DFT results

r2SCAN run on ScLuCs2Te4 (R-3m), 2 + 2 superlattice finished: reciprocal of the direction-averaged inverse hole effective mass = 0.349 m₀
TPSS run on InAuAg2 (P3m1) finished: N(E) within ~0.4 eV of EF = 0.246 states/eV per atom
MS-PBEl run on ordered Ta0.5Nb0.5Al3 (P4/mmm), 1 + 1 superlattice finished: average volume per atom = 15.9 A^3/atom
r2SCAN run on Ca2CdZnSe2S2 (Pm), 2 + 2 superlattice finished: average volume per atom = 28.3 A^3/atom